Computed values

SnP2S6 [R3]
functional: evGW0 from r²SCAN
smallest direct gap from eigenvalue self-consistent GW0: 2.94 eV

Hf₂ON₂ [C2/c]
functional: evGW0 from r²SCAN
smallest direct gap from eigenvalue self-consistent GW0: 3.54 eV

claudetite (arsenic trioxide)
functional: evGW0 from r²SCAN
smallest direct gap from eigenvalue self-consistent GW0: 6.35 eV
expt.: band gap = 4.0 eV (monoclinic)

Ba6In4NOClF24 [Pm]
functional: evGW0 from r²SCAN
smallest direct gap from eigenvalue self-consistent GW0: 4.87 eV

MgAl₂Te₄ [I4̄]
functional: evGW0 from r²SCAN
smallest direct gap from eigenvalue self-consistent GW0: 3.66 eV

CaLaMgTaO₆ [P1̄]
functional: evGW0 from r²SCAN
smallest direct gap from eigenvalue self-consistent GW0: 7.28 eV

LiSiBO₄ [Pc]
functional: evGW0 from r²SCAN
smallest direct gap from eigenvalue self-consistent GW0: 10.72 eV